{"formula": "FePtNiCu", "sg": "I4̄m2, No. 119", "xc": "MACE-MPA-0 (machine-learned potential)", "Voigt–Reuss–Hill shear modulus [GPa]": 81.25, "Hill-averaged Young's modulus [GPa]": 214.3, "elastic modulus C11 [GPa]": 249.6, "elastic modulus C12 [GPa]": 157.0, "elastic modulus C13 [GPa]": 170.6, "elastic modulus C33 [GPa]": 291.1}
{"formula": "GaB₂P₃", "sg": "Imm2, No. 44", "xc": "PET-MAD-S 1.6 (machine-learned potential)", "Voigt–Reuss–Hill shear modulus [GPa]": 101.7, "Hill-averaged Young's modulus [GPa]": 242.3, "Poisson's ratio (Hill)": 0.191, "calculated Vickers hardness (empirical relation) [GPa]": 15.36, "longitudinal sound speed in the polycrystalline material [km s⁻¹]": 8.575, "shear sound speed (polycrystalline) [km s⁻¹]": 5.298}
{"formula": "MoNi₃Ag₄", "sg": "R3m, No. 160", "xc": "PET-OMat-S (machine-learned potential)", "Voigt–Reuss–Hill shear modulus [GPa]": 35.79, "Hill-averaged Young's modulus [GPa]": 98.66, "elastic modulus C11 [GPa]": 198.5, "elastic modulus C12 [GPa]": 134.4, "elastic modulus C13 [GPa]": 85.13, "elastic modulus C33 [GPa]": 213.0}
{"formula": "KBrF₆", "sg": "R3̄m, No. 166", "xc": "DFT (LDA)", "Voigt–Reuss–Hill shear modulus [GPa]": 14.12, "Hill-averaged Young's modulus [GPa]": 37.09, "elastic modulus C11 [GPa]": 57.43, "elastic modulus C12 [GPa]": 28.69, "elastic modulus C13 [GPa]": 15.12}
{"formula": "Ca2Cu2Cr2TeS5", "sg": "Pm", "xc": "DFT (r2SCAN)", "Voigt–Reuss–Hill shear modulus [GPa]": 31.53, "Hill-averaged Young's modulus [GPa]": 81.28, "largest local spin magnetic moment μ_spin [μB]": 3.015, "Poisson's ratio (Hill)": 0.289, "longitudinal sound speed in the polycrystalline material [km s⁻¹]": 4.989, "shear sound speed (polycrystalline) [km s⁻¹]": 2.718}
{"formula": "Hf6VCrMn8", "sg": "I4/mmm", "case": "on the lattice of Ti6VCrMn8", "xc": "PET-OMat-S (machine-learned potential)", "Voigt–Reuss–Hill shear modulus [GPa]": 87.33, "Hill-averaged Young's modulus [GPa]": 238.0, "elastic modulus C11 [GPa]": 402.8, "elastic modulus C12 [GPa]": 270.6, "elastic modulus C13 [GPa]": 196.2, "elastic modulus C33 [GPa]": 468.6}
{"formula": "Ti₃ZrC₃", "sg": "Cmcm, No. 63", "case": "on the lattice of Ti3VC3", "xc": "MACE-MPA-0 (machine-learned potential)", "Voigt–Reuss–Hill shear modulus [GPa]": 157.6, "Hill-averaged Young's modulus [GPa]": 404.8, "Poisson's ratio (Hill)": 0.284, "longitudinal sound speed in the polycrystalline material [km s⁻¹]": 9.506, "shear sound speed (polycrystalline) [km s⁻¹]": 5.223, "θD from the mean sound velocity [K]": 776.6}
{"formula": "NbPt₇", "sg": "Fm3̄m, No. 225", "xc": "PET-OMat-S (machine-learned potential)", "Voigt–Reuss–Hill shear modulus [GPa]": 72.99, "Hill-averaged Young's modulus [GPa]": 198.7, "elastic modulus C11 [GPa]": 305.7, "elastic modulus C12 [GPa]": 205.5, "elastic modulus C44 [GPa]": 93.92, "Poisson's ratio (Hill)": 0.361}
{"formula": "Ba2Lu2O5", "sg": "P4/mmm", "case": "at 20 GPa", "xc": "DFT-PBEsol", "Voigt–Reuss–Hill shear modulus [GPa]": 53.32, "Hill-averaged Young's modulus [GPa]": 145.3, "elastic modulus C11 [GPa]": 309.0, "elastic modulus C12 [GPa]": 218.8, "elastic modulus C13 [GPa]": 121.2}
{"formula": "Heusler TiFe₂Sn", "sg": "Fm3̄m, No. 225", "xc": "PET-OMat-S (machine-learned potential)", "Voigt–Reuss–Hill shear modulus [GPa]": 103.0, "Hill-averaged Young's modulus [GPa]": 258.0, "elastic modulus C11 [GPa]": 304.0, "elastic modulus C12 [GPa]": 109.0, "elastic modulus C44 [GPa]": 106.8, "Poisson's ratio (Hill)": 0.253}
{"formula": "BaCaPb", "sg": "P4/nmm, No. 129", "xc": "PET-OMat-S (machine-learned potential)", "Voigt–Reuss–Hill shear modulus [GPa]": 13.79, "Hill-averaged Young's modulus [GPa]": 34.68, "elastic modulus C11 [GPa]": 44.98, "elastic modulus C12 [GPa]": 8.89, "elastic modulus C13 [GPa]": 16.27, "elastic modulus C33 [GPa]": 42.16}
{"formula": "BaTiO3", "sg": "Pm-3m", "case": "at 12 GPa", "xc": "DFT (r2SCAN)", "Voigt–Reuss–Hill shear modulus [GPa]": 140.6, "Hill-averaged Young's modulus [GPa]": 350.8, "elastic modulus C11 [GPa]": 407.6, "elastic modulus C12 [GPa]": 143.9, "elastic modulus C44 [GPa]": 146.7, "experimental value": "BaTiO3 (P4mm) at ambient pressure: shear modulus = 38 GPa (ceramic, 298 K, about 99% dense, ultrasonic); BaTiO3 (cubic, Pm-3m) at ambient pressure: Young's modulus = 120 GPa (ceramic, above Tc), C11 = 214 GPa, C12 = 140 GPa, C44 = 119 GPa"}